1. ordered Al0.8Ga0.2N in #71, (001) in-plane biaxial strain of -1.2%: revPBE0+SOC calculated E_gap 5.4 eV
2. MgNa2SnTe4 in I-4: DFT (PBEsol) calculated E_gap 1.2 eV